Computed values

Compound; Space group; experiment; Method; Result
PdPt₃Pb₄ (1 0 3) surface; P2₁/m, no. 11; -; r2SCAN meta-GGA; surface formation energy 0.72 J/m^2
Si3As2H6; I-43m; -; DD-RSH-CAM with spin-orbit coupling; calculated Eg^dir − Eg (DD-RSH-CAM) 0.00 eV
Ca2BiSbO6; R3; -; r2SCAN meta-GGA; "crystal density 5.99 g/cm3; E_hull (compound itself excluded from the hull) 17 meV per atom; atomization energy per atom 4.86 eV atom⁻¹"
CaO2; Pa-3; CaO2 (I4/mmm): density 3.23 g/cm³; r2SCAN meta-GGA; "crystal density 3.02 g/cm3; E_hull (compound itself excluded from the hull) 67 meV per atom; atomization energy per atom 4.68 eV atom⁻¹"